Calculated properties

We ran DFT (PBEsol) on a (010)-oriented Mo<sub>5</sub>Ti<sub>3</sub> surface (C2/m, monoclinic) (11.2 Å film) and found that its vacuum work function is 4.62 eV.

We ran AM05 on a (100)-oriented CuRhScSi<sub>2</sub> surface (I-4m2, tetragonal) (3.8 Å film) and found that its vacuum work function is 4.14 eV.

When a (010)-oriented Sn<sub>2</sub>Ag<sub>2</sub>Ba<sub>3</sub> surface (C2/m, monoclinic) (12.4 Å film) is calculated with r2SCAN+SOC, the vacuum work function is 2.66 eV.

We ran DFT (PBEsol) on a (0001)-oriented Hg<sub>3</sub>Sr surface (P6<sub>3</sub>/mmc, hexagonal) (5.1 Å film) and found that its vacuum work function is 3.45 eV.

When a (110)-oriented Al<sub>3</sub>Cu<sub>2</sub>Ni surface (P4/mmm, tetragonal) (10.4 Å film) is calculated with r2SCAN+rVV10, the vacuum work function is 4.72 eV.

We ran GAM on the (110) surface of CoPt2 (I4/mmm) (5.7 Å film) and found that its vacuum work function is 5.00 eV.

When a (10-10)-oriented In<sub>3</sub>AgRh<sub>2</sub>La<sub>3</sub> surface (P-62m, hexagonal) (6.5 Å film) is calculated with DFT (r2SCAN), the vacuum work function is 2.68 eV.

When the (10-10) surface of La6GaSb2 (P-62m) (7.4 Å film) is calculated with r2SCAN+D3(BJ)-ATM+SOC, the vacuum work function is 2.65 eV.